Computed values

H-covered Ge(001)-2×1, reaction CH3(g) + H* → CH4(g) (abstraction by a radical) at a surface Ge atom, 2.56 nm² cell by RPBE//r²SCAN+rVV10 (remark: r2SCAN+rVV10 missed its lab check on barriers) → E_a (relative to the adsorbed state) -0.10 eV, E_TS relative to separated reactants 0.05 eV, reverse activation energy from the adsorbed products 1.67 eV, maximum uphill energy along the full pathway through desorption, from any state to any later one 0.15 eV
gaseous OsBr3, name: osmium tribromide by binary-encounter-Bethe (BEB) theory on G0W0 levels//ωB97X-D3(BJ) (remark: not checked against measurements) → maximum total electron-impact ionization cross section 18.8 Å², electron energy at the peak of the ionisation cross section 63 eV
gas-phase dissociative electron attachment e⁻ + Mo(C2Me2)(CO)5 → Mo(CO)5⁻ + MeC≡CMe, C2Me2: 2-butyne by B2GP-PLYP-D3(BJ)//ωB97X-D3(BJ) (remark: not checked against measurements) → 0 K thermochemical limit for the reaction -0.74 eV
tetragonal germanium dioxide, Ni-for-Ge substitution (Ni_Ge), charge -2, spin 1, about D2h symmetry, nucleus: Ge with 6 O at 1.81 to 1.96 Å, 3.39 Å from the atom with the most spin, mean of 4 alike by HSE06 hybrid DFT → C_Q(⁷³Ge) -12.4 MHz, asymmetry parameter η 0.60, Voronoi spin population of the atom 0.002 electrons, local s-channel spin population (PAW-sphere projection) 0.001 electrons, PAW-sphere p spin population of the atom 0.001 electrons
hydroxyl-covered hexagonal La2O3(0001) bearing 10.0 OH groups per square nanometer, surface O atom (bonded to 5 La; 3.3 Å below the adsorbate-free surface's top heavy atom) beside the adsorbed product of the step O-H* + AlMe3 → O-AlMe2* + CH4, 0.83 nm⁻² coverage by HSE06 ΔSCF on r²SCAN+rVV10 geometries (remark: its lab check passed, but had no case like this; one of several forms of this termination; the surface is metastable, as it has a lower form; the product may have lower forms; a little less sure, as it converged slowly) → O 1s core ionization energy (relative to the vacuum level of the surface with no adsorbate, calibrated using one experimental peak) 531.53 eV
CuAu-I ordered GaInAs2 (P-4m2, #115), C-for-As substitution paired with a Sn-for-In substitution (C_As–Sn_In), q = 0, mostly random alloy modeled by alternating In/Ga (001) layers by r2SCAN meta-GGA (remark: such values missed their lab check; one k-point can split like atoms by about 0.3 eV) → initial-state As 3d core-level binding energy shift relative to the pristine crystal for an atom 3.2 Å from the defect center 0.28 eV, initial-state As 3d core-level binding-energy shift relative to the perfect crystal, averaged over 2 atoms 3.3 Å from the defect center 0.28 eV, initial-state As 3d core-level binding-energy shift relative to the perfect crystal, averaged over 2 atoms 4.1 Å from the defect center -0.06 eV, initial-state As 3d core-level binding-energy shift relative to the perfect crystal, averaged over 2 atoms 4.2 Å from the defect center -0.08 eV, initial-state As 3d core-level binding-energy shift relative to the perfect crystal, averaged over 2 atoms 4.9 Å from the defect center -0.07 eV, initial-state As 3d core-level binding energy shift relative to the pristine crystal for an atom 5.0 Å from the defect center -0.05 eV
monoclinic HfO2 (P21/c), vacancy of O next to interstitial H, on the O site with 3 Hf neighbours at a mean 2.08 Å, net spin 1 μB at charge +2 and 0 μB at charge +1, in a metastable form at charge +1 by HSE06 hybrid DFT (remark: one charge is never the lowest (negative U); the pair isn't bound at some charges; the host also self-traps holes; such energies were too low in their lab check) → vertical emission energy for radiative hole capture at charge state +1 2.91 eV, vertical absorption energy for exciting a valence band electron to the defect at charge +2 4.99 eV
LiF(100), ligand transfer F* + BBr3 → Br* + BFBr2, which hands Br to a top Li atom (originally bonded to 5 F), 1.18 nm² cell by RPBE//r²SCAN+rVV10 (remark: r2SCAN+rVV10 missed its lab check on barriers; a lower path may exist; the saddle may be that of another motion) → activation energy from the initial state 0.25 eV, transition state energy with respect to the separated reactants 0.52 eV, reverse activation energy from the adsorbed products 0.49 eV
α-cristobalite SiO2(101) with 4.9 single silanols per nm², reaction O-SiH2(NHtBu)* + H2O2 → O-SiH(NHtBu)(OH)* + H2O (oxidant's insertion; following O-H* + SiH2(NHtBu)2 → O-SiH2(NHtBu)* + tBuNH2; the grafted Si is bonded to one O of the surface), 1.63 nm² cell by r²SCAN+rVV10 → theoretical thin-slab E_g including surface states prior to reaction 5.27 eV, theoretical band gap of the thin slab at the transition state (surface states included) 2.59 eV, theoretical thin-slab band gap with surface states for the product surface after any gaseous product has desorbed 5.38 eV
cubic BAs (F-43m), interstitial Mn, in the lowest form on its migration path by DFT (PBEsol) (remark: not checked against measurements) → algebraically smallest eigenvalue of P_ij, the elastic dipole tensor, in the 0 charge state (positive if the crystal expands) 7.1 eV, second-largest principal component of the elastic dipole tensor for charge state 0 (positive if the defect expands the lattice) 7.1 eV, elastic dipole tensor, max. principal value (q = 0, > 0 for expansion) 10.1 eV
reaction Ru(chd)(CO)3* → Ru(chd)(CO)2* + CO* on Al/Ru-terminated RuAl(110), chd: 1,3-cyclohexadiene by harmonic transition-state theory on r²SCAN+rVV10//rev-vdW-DF2 (remark: the same calculation in rev-vdW-DF2 missed its lab check on barriers; the barrier may be too low, as DFT didn't follow the whole path; the slab's lower magnetic state isn't used) → log10(k_f/s⁻¹) at 200 °C 10.6, log10(k_f/s⁻¹) at 300 °C 11.0, log10(k_f/s⁻¹) at 400 °C 11.3, log10 of the reverse rate coefficient in s⁻¹ per surface site at 300 °C, for unit coverages of the reacting species 4.3, log10 of the reactive uptake coefficient per gas-surface collision at T = 300 °C 0.0
m-zirconia, F-for-O substitution paired with a Ge-for-Zr substitution (F_O–Ge_Zr), charge 0, spin 1/2, on the O site with 3 Zr at a mean 2.09 Å, about C1 symmetry, nucleus: O with 3 Zr at 2.12 to 2.24 Å and 1 Ge at 2.23 Å, 2.23 Å from the atom with the most spin by r²SCAN on HSE06 geometries (remark: this charge is never the stable one) → nuclear quadrupole coupling constant of ¹⁷O -1.75 MHz, Voronoi spin population of the atom 0.104 electrons
cubic BN (F-43m) doped with Si on 6.25% of the N sites (5.3×10²¹ cm⁻³), non-SOC calculation, ordered array of charge-neutral dopants, undoped r2SCAN cell parameters, dopant point group -43m by r2SCAN meta-GGA (remark: not checked against measurements; another form is close in energy, and other methods may prefer it; its carriers are neither clearly free nor bound; the valence band edge is ill-defined) → dopant-induced shift ΔE of the lowest-lying sublevel of the majority-spin valence-band edge -0.786 eV, spectral weight of the lowest component of the split valence band maximum in the majority-spin channel 57 %, shift due to doping of the second-lowest majority-spin level arising from the splitting of the valence band maximum (VBM) 1.855 eV, host VBM character of the second-lowest VBM-derived majority-spin level 37 %
amorphous Ga2O3, O atom (neighbours Ga at 1.88 Å (which has 5 O), Ga at 1.89 Å (4 O), Ga at 1.95 Å (4 O); 2.91 Å from the defect) at an O vacancy (charge 0; the missing O was bonded to 3 Ga; nearest metals Ga at 2.1 Å, Ga at 2.1 Å, Ga at 2.3 Å, Ga at 3.0 Å and Ga at 3.2 Å) by LAK with a full core hole on r²SCAN geometries (remark: such values missed their lab check; a learned potential made the glass) → O K-edge XANES onset shift (same atom, with defect minus without) -0.47 eV, shift of the intensity-weighted mean energy of the O K-edge absorption vs. the same atom with the defect absent -0.16 eV
neutral Ge–O bond hydrolysis in GeH(SiH3)2–OH (SiGe cluster model) in water, neat H₂O, associative path, 3 added explicit H₂O by r²SCAN-D4/SMD//B3LYP-D4 (remark: this method missed its lab check) → ΔG‡ at 25 °C (maximum rise in G from the reactants or any prior minimum) 93.3 kJ mol⁻¹, log10 of the per-bond transition state theory rate in s⁻¹ at 25 °C in pure H2O -3.6
Si3H8(ads) → SiH3SiH2SiH2(ads) + H(ads) on TaSi2(10-12) (Si termination, Si precoverage 11.8 nm⁻²), periodic surface cell of 1.53 square nanometres by rev-vdW-DF2 (remark: not checked against measurements) → reaction energy with each species adsorbed separately -1.15 eV
amorphous In-Ga-Zn oxide (In:Ga:Zn = 1:4:1), O atom (neighbours Ga at 1.88 Å (which has 4 O), Ga at 1.96 Å (5 O), Ga at 2.02 Å (5 O); 2.61 Å from the defect) at an O vacancy (charge +2; the missing O was bonded to 1 In and 2 Ga; nearest metals In at 1.8 Å, Ga at 2.2 Å, Ga at 2.5 Å, In at 3.2 Å and Ga at 3.5 Å) by r2SCAN meta-GGA (remark: not checked against measurements; a learned potential made the glass; includes a lasting rearrangement of the glass; without the cell's charged background, about 0.2 eV higher per unit of positive charge; with the core hole its sign may differ) → O 1s binding energy shift in the initial-state approximation, relative to the O mean in the pristine film 0.23 eV, change in the atom's initial-state O 1s binding energy on introducing the defect 0.57 eV
aqueous conversion of [Cu(CN)2(H2O)]⁻ (T-shaped, singlet, ligand bound by 2 C) to [Cu(CN)2]⁻ (linear, singlet, ligand bound by 2 C), balanced by liquid water; ligand, in any protonation state: cyanide by PBE0-D3(BJ)/SMD//B3LYP-D4 with no outer waters (remark: not checked against measurements) → standard-state Gibbs free energy change (25 °C) -7.0 kJ mol⁻¹
dissociation of adsorbed CO into C* and O* on Si-terminated NbSi2(10-12) precovered with 13.7 Si atoms nm⁻², periodic surface cell of 1.53 square nanometres by rev-vdW-DF2 (remark: the layer has a lower arrangement that the search missed; the surface itself rearranges) → C–O distance in the transition state, breaking bond 2.15 angstrom, magnitude of the imaginary frequency at the transition state in the rigid-slab approximation 266 cm⁻¹, transition-state net Bader charge of the adsorbate -3.40 e, ZPE difference between transition state and initial state -0.04 eV
Na2Si2O5 glass, reaction Na-O + NH3 → Na-NH2 + H-O of one molecule with one Na-O bond, at one 2.27 Å bond picked for a low transition state, with the attacked Na bonded to 4 O, and the leaving O to 1 Si and 3 Na at angles of 88°, 120° and 139° to the bond, with the molecule beside it, before it reacts by r²SCAN+rVV10 (remark: a learned potential made the glass; other bonds change too) → Bader atomic charge Q of the attacked sodium centre 0.88 e, Bader effective charge of the departing O atom -1.60 e, Bader charge of the molecule-derived N -1.40 e, q_Bader(transferred H) 0.49 e
hydroxyl-terminated α-Al2O3(0001) (15.3 μ-OH/nm²), band of the Si-O stretch of O bonded to two Al and Si (mixed with the skeletal bend at Si bonded to three C and O; one mode per cell) at the reacting site after the step O-H* + SiMe3(NMe2) → O-SiMe3* + HNMe2, slab model with a cell area of 1.4 nm² by r²SCAN+rVV10 (remark: the product may have lower forms) → proportion of the band due to the named motion 55 %
ferroelectric Pca2_1 HfO2(001) film sandwiched between N-terminated VN(111) electrodes under short-circuit conditions, film thickness 8 cation planes, misfit strain taken up by rock-salt VN, sharp interfaces, no domain walls, P measured from cubic fluorite by r²SCAN+rVV10 (remark: not checked against measurements; an electrode reconstructed) → through-thickness electric field in the film (positive along P, negative against it) 11.9 MV/cm
amorphous Si2N2O surface carrying 1.7 × 10¹⁴ NH2, 3.4 × 10¹⁴ OH and 3.4 × 10¹⁴ NH per cm², band of the O-H stretch of OH bonded to Si (one mode per cell), slab model with a cell area of 1.2 nm² by DFT (PBEsol) (remark: not checked against measurements; one small patch, and a learned potential made the glass) → surface-normal component of the infrared intensity per cell 4.1 km/mol
Si-N bond breaking by HF(aq) in SiCN modeled as a SiF3-NHCH3 cluster, 3 extra explicit H2O, [etchant] = 1 M, associative pathway by ωB97M-V/SMD//B3LYP-D4 (remark: this method missed its lab check; in ωB97M-V/SMD it lies below a neighboring minimum, so is no barrier from that side) → ΔG‡ of TS2 (2 H transfers) measured from the separated reactants at 25 °C -4.6 kJ mol⁻¹